Simulation summary

compound & system & method & remark & result \\
\hline
the reaction Al(N(CH3)2)(Me-amd)* → Al(Me-amd)* + N(CH3)2* on Al/Ni-terminated NiAl(110) & Me-amd: N,N'-dimethylacetamidinate & RPBE//rev-vdW-DF2 & this method puts whole depositions too far uphill & ΔE$_{rxn}$ (species adsorbed separately) 0.71 eV \\
reaction Al(N(CH3)2)2(Cp)* → Al(N(CH3)2)2* + (Cp)* on Al-terminated Al3Ti(110) & - & rev-vdW-DF2 & this method puts whole depositions too far uphill & ΔE$_{rxn}$ (species adsorbed separately) -0.22 eV \\
formation of cyclo[C(CH$_2$CH$_3$)CH$_2$CHCHCHCH]* and H* from cyclo[C(CH$_2$CH$_3$)CH$_2$CH$_2$CHCHCH]* on the Mo(111) facet & - & optB88-vdW//rev-vdW-DF2 & not checked against measurements & ΔE$_{rxn}$ (species adsorbed separately) -0.21 eV \\
the reaction BH2OH* → BH2* + OH* on W(110) & - & r2SCAN+rVV10//rev-vdW-DF2 & not checked against measurements & ΔE$_{rxn}$ (species adsorbed separately) -0.33 eV \\
organosilicate glass (SiCOH) with CH3/Si = 1/3 (Si$_{30}$C$_{10}$O$_{55}$H$_{30}$ model) & reaction Si-CH3 + H2O → Si-OH + CH4 of one molecule with one Si-CH3 bond, at one 1.83 Å bond picked as typical, with the attacked Si bonded to O at 1.61, O at 1.63, O at 1.65 and C at 1.83 Å, and the leaving C to 3 H and 1 Si at angles of 110°, 111° and 112° to the bond & rev-vdW-DF2 on r2SCAN+rVV10 geometries & the same calculation in r2SCAN+rVV10 missed its lab check on reaction energies; the glass is a bond-switching model & reaction energy E$_{rxn}$ (w.r.t. the isolated molecule and bare glass, by-product outgassed, negative if downhill) -1.00 eV \\
the reaction CH3CH2C* → CH3CHC* + H* on N-terminated ε-TaN(10-11) & - & RPBE//rev-vdW-DF2 & not checked against measurements & ΔE$_{rxn}$ (species adsorbed separately) -0.40 eV \\
reaction HiPr-amd* → iPr-amd* + H* on Co(0001) & HiPr-amd: N,N'-diisopropylacetamidine, iPr-amd: N,N'-diisopropylacetamidinate & r2SCAN+rVV10//rev-vdW-DF2 & not checked against measurements & ΔE$_{rxn}$ (species adsorbed separately) -0.67 eV \\
a-SiO$_2$ slab with 4.1 surface OH per nm² & reaction O-H* + Hf(NMe2)4 → O-Hf(NMe2)3* + HNMe2 (Hf(NMe2)4 = tetrakis(dimethylamido)hafnium) at a full inhibitor layer of trimethoxy(propyl)silane (bound by Si(nPr)(OMe)3 + H* → SiC5H13O2* + CH4O; 2.8 per nm²), lateral cell area: 1.45 nm² & HSE06-D3(BJ)//r2SCAN+rVV10 & not checked against measurements; one patch of a glass that a learned potential made; the slab has a lower form & ΔE$_{rxn}$ (separated reactants → separated products) 0.60 eV \\
the reaction Ru(acac)2(CO)2* → Ru(CH3C(O)CHC(CH2)O)(acac)(CO)2* + H* on Ru(0001) precovered with 15.7 Si per nm² & 1.59 nm² cell, acac: acetylacetonate & RPBE//rev-vdW-DF2 & this method puts whole depositions too far uphill; an adsorbed state may be short-lived; the search may have missed a lower arrangement of the layer & ΔE$_{rxn}$ (species adsorbed separately) -0.75 eV \\
clean Si(001)-(2×1) with rebonded SB steps & reaction SiCl2(g) → SiCl2* (addition to dangling bonds; the Si atom bridges the two sites) at two neighbouring rebonded atoms at a step's foot (bare Si and bare Si), 4.73 nm² slab cell & rev-vdW-DF2//r2SCAN+rVV10 & not checked against measurements; a structure isn't fully relaxed; its electronic state is in doubt; the steps were kept buckled, though a level form with spins is lower in some methods & E(product) − E(separated reactants) -2.72 eV \\
reaction (Cp)* → CHCHCHCHCH* on Si-terminated MnP-type RhSi(011) (axes b < a < c) & - & r2SCAN+rVV10//rev-vdW-DF2 & not checked against measurements & ΔE$_{rxn}$ (species adsorbed separately) 0.33 eV \\
the reaction CH3CH(CH2)NC(CH3)NCH(CH3)CH3* → CH3CH(CH)NC(CH3)NCH(CH3)CH3* + H* on Al/Co-terminated CoAl(110) & - & rev-vdW-DF2 & not checked against measurements; the program warned about an electronic state & ΔE$_{rxn}$ (species adsorbed separately) -0.18 eV \\